Simulation summary

crystal; symmetry; method; bulk resistivity at room temperature [micro-ohm cm]; expt.
orthorhombic tantalum tungsten nitride TaW4N5; Amm2; r2SCAN meta-GGA; 47.7; -
tetragonal intermetallic VRh2Pd; P4/mmm; r2SCAN meta-GGA; 26.4; -
PtPdAgAl; P4mm; r2SCAN meta-GGA; 4.1; -
C40 VSi2; P6222; r2SCAN meta-GGA; 50.5; resistivity 66.5 μΩ cm (hexagonal)